First-principles data

Q: What does r2SCAN ΔSCF give for the B_N–Al_B complex in hexagonal boron nitride (at the measured lattice, charge -2, atom: N with 2 B at 1.41 Å and 1 Al at 1.77 Å, 1.8 Å from the defect) (remark: such values missed their lab check)?
A: The core-level N 1s binding-energy shift (relative to the perfect crystal) is -2.79 eV, the initial-state part of the N 1s shift (relative to the perfect crystal) is -2.69 eV and the final-state (screening) part of the N 1s shift (relative to the perfect crystal) is -0.10 eV.